Calculated properties

Within HSE06, SrNiSi2 (R3m) is found to have a near-Fermi-level density of states (DOS, window half-width ≈ 0.4 eV) of 0.256 states/eV per atom.

Within LDA, Br_{N} in WC-type MoN (3.7% Br) is found to have a near-Fermi-level density of states (DOS, window half-width ≈ 0.4 eV) of 0.581 states/eV per atom.

Lu substituting for Yb in Yb4As3 (I-43d) (1 in 16) was studied in r²SCAN, where its near-Fermi-level density of states (DOS, window half-width ≈ 0.4 eV) equals 0.530 states/eV per atom.

Within r²SCAN, Zr_{Nb} in Nb3Sb (niobium antimonide) (Pm-3n) (1 in 24) is found to have a near-Fermi-level density of states (DOS, window half-width ≈ 0.4 eV) of 0.756 states/eV per atom.

intermetallic Mg2TaPd9 (P4/mmm) was studied in PBEsol, where its near-Fermi-level density of states (DOS, window half-width ≈ 0.4 eV) equals 0.709 states/eV per atom.

Au_{Pd}⁰ in intermetallic Pd2Au5Zn (Pbam) (32-atom cell) was studied in PBEsol, where its near-Fermi-level density of states (DOS, window half-width ≈ 0.4 eV) equals 0.273 states/eV per atom.

Within PBEsol, intermetallic Co4Pt5Ni4 (I4/m) is found to have a near-Fermi-level density of states (DOS, window half-width ≈ 0.4 eV) of 1.193 states/eV per atom, a degree of spin polarisation around EF of -54.63 %, an isotropic shear modulus μ (Hill approximation) of 103.2 GPa, an isotropic Young's modulus in the Voigt–Reuss–Hill (VRH) scheme of 271.6 GPa, an elastic modulus C11 of 346.7 GPa and an elastic modulus C12 of 192.6 GPa.

Al_{Sn} (site 3 of 6) in Sn6GeSi5 (Pm) (1 in 12) was studied in LDA, where its near-Fermi-level density of states (DOS, window half-width ≈ 0.4 eV) equals 0.141 states/eV per atom.

Within LDA, Hf_{Ca} in CaScSe2 (calcium scandium selenide) (P4/mmm) (1 in 8) is found to have a near-Fermi-level density of states (DOS, window half-width ≈ 0.4 eV) of 0.437 states/eV per atom.

Ir5Sn7 (I4mm) was studied in mBEEF, where its near-Fermi-level density of states (DOS, window half-width ≈ 0.4 eV) equals 0.370 states/eV per atom.

A neutral Pd vacancy (site 1 of 5) in HfPd14Ag (P4/mmm) (32-atom cell) was studied in LDA, where its near-Fermi-level density of states (DOS, window half-width ≈ 0.4 eV) equals 1.114 states/eV per atom.

Within PBEsol+SOC, CrFe2Ni5 (I4/mmm) (remark: doubtful) is found to have a near-Fermi-level density of states (DOS, window half-width ≈ 0.4 eV) of 1.007 states/eV per atom, a largest atomic spin magnetic moment of 2.544 μ_B and a largest magnitude of the atomic orbital moment μL of 0.058 μ_B.

Within optPBE-vdW, S_{i}⁰ in TaW3S2Se6 (P-6m2) (48-atom cell) is found to have a near-Fermi-level density of states (DOS, window half-width ≈ 0.4 eV) of 0.193 states/eV per atom.

Within PBEsol, V_{Si}⁰ in PdNi3GeSi3 (R3) (32-atom cell) (remark: doubtful: the average over energy may be far from the value at the Fermi level itself, and can even change the other way) is found to have a near-Fermi-level density of states (DOS, window half-width ≈ 0.4 eV) of 0.395 states/eV per atom.

Zr substituting for Nb in Hf2NbSb (P4/mmm) (1 in 8) was studied in r²SCAN, where its near-Fermi-level density of states (DOS, window half-width ≈ 0.4 eV) equals 0.649 states/eV per atom.

Within LDA, V_{Sc}⁰ in intermetallic ScNi4Cu (F-43m) (24-atom cell) is found to have a near-Fermi-level density of states (DOS, window half-width ≈ 0.4 eV) of 1.055 states/eV per atom.

A neutral La vacancy in Ca2La3Sn3 (P63/mcm) (32-atom cell) was studied in HSE06, where its near-Fermi-level density of states (DOS, window half-width ≈ 0.4 eV) equals 0.294 states/eV per atom.

Within HISS, Ti3Hf2C2N3 (C2) is found to have a near-Fermi-level density of states (DOS, window half-width ≈ 0.4 eV) of 0.270 states/eV per atom.

intermetallic RhPd4 (C2/m) was studied in r²SCAN (remark: doubtful: a missing or small moment may come from starting with too little spin, or none), where its near-Fermi-level density of states (DOS, window half-width ≈ 0.4 eV) equals 1.627 states/eV per atom.

A neutral Te vacancy (site 3 of 3) in Sc5AsTe5 (C2/m) (33-atom cell) was studied in r²SCAN, where its near-Fermi-level density of states (DOS, window half-width ≈ 0.4 eV) equals 0.466 states/eV per atom.

Within HISS, La3Ti4O12 (lanthanum titanium oxide) (Amm2) is found to have a near-Fermi-level density of states (DOS, window half-width ≈ 0.4 eV) of 0.196 states/eV per atom.

Within PBEsol, Co_{Ni} (12-fold site) in Ca3Ni7B2 (calcium nickel boride) (C2/m) (1 in 21) is found to have a near-Fermi-level density of states (DOS, window half-width ≈ 0.4 eV) of 0.500 states/eV per atom.

Within PBEsol, Zr5C4N (Immm) is found to have a near-Fermi-level density of states (DOS, window half-width ≈ 0.4 eV) of 0.180 states/eV per atom.

intermetallic RuAl12 (Im-3) was studied in MS-PBEl, where its near-Fermi-level density of states (DOS, window half-width ≈ 0.4 eV) equals 0.269 states/eV per atom.

Ir_{Ti} in tistarite (Ti2O3) (1 in 16) was studied in GFN1-xTB (tight binding), where its near-Fermi-level density of states (DOS, window half-width ≈ 0.4 eV) equals 1.416 states/eV per atom.

intermetallic ScHfIrCu (F-43m) was studied in r2SCAN+SOC, where its near-Fermi-level density of states (DOS, window half-width ≈ 0.4 eV) equals 0.586 states/eV per atom.

Within PBEsol, intermetallic TiRhPtCu (P-1) is found to have a near-Fermi-level density of states (DOS, window half-width ≈ 0.4 eV) of 0.350 states/eV per atom, an isotropic shear modulus μ (Hill approximation) of 107.4 GPa, an isotropic Young's modulus in the Voigt–Reuss–Hill (VRH) scheme of 279.0 GPa, a ν_VRH of 0.299, a longitudinal sound velocity vl (polycrystalline) of 5.473 km/s and a polycrystalline transverse sound velocity of 2.929 km/s.

A neutral Nb vacancy in NbRu2Fe (P4/mmm) (32-atom cell) was studied in LDA, where its near-Fermi-level density of states (DOS, window half-width ≈ 0.4 eV) equals 0.995 states/eV per atom, its degree of spin polarisation around EF equals -11.03 %, its total spin magnetic moment of the cell equals 30.82 μ_B and its largest atomic spin magnetic moment equals 2.957 μ_B.

Within HISS, intermetallic ScTi7Ni4 (Cm) (close pair) is found to have a near-Fermi-level density of states (DOS, window half-width ≈ 0.4 eV) of 0.490 states/eV per atom.

intermetallic Ti2Pt3Ni3 (Pmmm) was studied in r2SCAN+rVV10, where its near-Fermi-level density of states (DOS, window half-width ≈ 0.4 eV) equals 0.504 states/eV per atom.

Within PBEsol, Ga_{Ir} in intermetallic Nb3Ir (Pm-3n) (6.25% Ga) is found to have a near-Fermi-level density of states (DOS, window half-width ≈ 0.4 eV) of 0.750 states/eV per atom.

A neutral C interstitial in WPt12 (Im-3) (26-atom cell) was studied in WC, where its near-Fermi-level density of states (DOS, window half-width ≈ 0.4 eV) equals 0.993 states/eV per atom.